DFT results

| formula | system | method | core-level Cu 2p3/2 binding energy (from the Fermi level, calibrated to one measured line) [eV] | core-level Cu 2p3/2 binding-energy shift (relative to the substrate's own line) [eV] | initial-state part of the Cu 2p3/2 shift (relative to the substrate's own line) [eV] | final-state (screening) part of the Cu 2p3/2 shift (relative to the substrate's own line) [eV] |
|---|---|---|---|---|---|---|
| clean Cu(111) surface | surface Cu atom (bonded to 9 Cu, and to C of the adsorbate; 0.1 Å above the adsorbate-free surface's top heavy atom; one of 3 alike) beside intact adsorbed CH3, coverage 1.14 × 10¹⁴ cm⁻² | r²SCAN ΔSCF on r²SCAN+rVV10 geometries | 932.64 | -0.16 | -0.17 | 0.01 |